Calculated properties

Within GW (G₀W₀@HSE06), ordered In0.4Al0.6P0.8Sb0.2 (Cm) is found to have a calculated Eg of 2.00 eV.

Within DFT-r2SCAN, In2B4As3Sb3 (P3m1) is found to have an average volume per atom of 20.5 Å³/atom.